First-principles data

When orthorhombic Ag3BiSe4 (silver bismuth selenide) (space group No. 31) is calculated with WC (remark: doubtful: it includes the strain energy of another functional's geometry), the enthalpy of formation is 0.09 eV atom⁻¹.
When trigonal ordered Mg0.5Cd0.25Zn0.25O (space group No. 156) is calculated with r2SCAN meta-GGA, the hole effective mass m_h* harmonically averaged over directions is 1.126 mₑ.